Computed values

revPBE gives layered perovskite distrontium ruthenate in I4/mmm (-1.6% equibiaxial strain in (001)) a calculated energy gap of 0.00 eV.
MACE-MPA-0 (machine-learned potential) gives PtGe4 in P4/nbm a G_Hill of 23.05 GPa, a modulus of elasticity (Hill average) of 63.09 GPa, a single-crystal elastic constant C11 of 108.7 GPa, a single-crystal elastic constant C12 of 59.84 GPa, a single-crystal elastic constant C13 of 71.76 GPa and a single-crystal elastic constant C33 of 96.74 GPa.